First-principles data

r2SCAN run on Pd₁₄PtSe (Amm2) finished: plasma frequency = 2.66 eV, rms Fermi velocity = 1.76 ×10⁵ m/s, resistivity times mean free path = 14.0 ×10⁻¹⁶ Ω m², lowest plasma frequency = 2.10 eV, highest plasma frequency = 2.94 eV, resistivity times mean free path along best axis = 11.8 ×10⁻¹⁶ Ω m²